Simulation summary

formula & space group & case & functional & remark & isotropic ²⁷Al hyperfine coupling a [MHz] & axial ²⁷Al hyperfine coupling b (A∥ = a + 2b) [MHz] \\
\hline
AlN & - & (V_Al–V_N) defect complex, charge -1, spin 1/2, about Cs symmetry, nucleus: Al with 3 N at 1.84 to 1.85 Å, with the most spin, mean of 2 alike & DD-PBE0 on HSE06 geometries & the isotropic part lacks core polarization & 107 & 16.4 \\
monoclinic HfO2 & No. 14 & (Al_Hf–V_O) defect complex, charge +2, spin 1/2, on the O site with 3 Hf at a mean 2.08 Å, about C1 symmetry, nucleus: Al with 5 O at 1.85 to 1.91 Å, part of the defect, 1.86 Å from the atom with the most spin & DD-PBE0 on HSE06 geometries & the isotropic part lacks core polarization & -28.2 & 1.23 \\
alpha-Al2O3 & R-3c & Mg on Al's site next to interstitial H, charge -1, spin 1/2, about C3 symmetry, nucleus: Al with 6 O at 1.88 to 1.97 Å and 1 H at 1.91 Å, 1.91 Å from the atom with the most spin & DD-PBE0 on HSE06 geometries & this charge is never the stable one; the isotropic part lacks core polarization & -30.3 & 3.20 \\
Si & - & (Al_Si–V_Si) defect complex, charge 0, spin 1/2, about C2h symmetry, nucleus: Al with 6 Si at 2.75 to 2.80 Å, part of the defect, 2.75 Å from the atom with the most spin & r2SCAN on HSE06 geometries & sensitive to the k-mesh; the isotropic part lacks core polarization & -70.2 & -1.11 \\